Crystal	Space group	Method	Result
Pb5As3O12Cl	P63/m	r2SCAN + SOC	valence-band spin splitting 0.00 meV; linear spin-splitting coefficient for holes 0.00 eV Å; CB spin splitting 0.00 meV; spin-splitting coefficient αCB 0.00 eV Å
C8H8FNO	Cc	r2SCAN + SOC	valence-band spin splitting 0.00 meV; CB spin splitting 0.00 meV
Mo3ZrRb2O12	C2/c	r2SCAN + SOC	valence-band spin splitting 0.00 meV; linear spin-splitting coefficient for holes 0.00 eV Å; CB spin splitting 0.00 meV; spin-splitting coefficient αCB 0.00 eV Å
C16H18ClN3O2	P-1	r2SCAN + SOC	valence-band spin splitting 0.00 meV; linear spin-splitting coefficient for holes 0.00 eV Å; CB spin splitting 0.00 meV; spin-splitting coefficient αCB 0.00 eV Å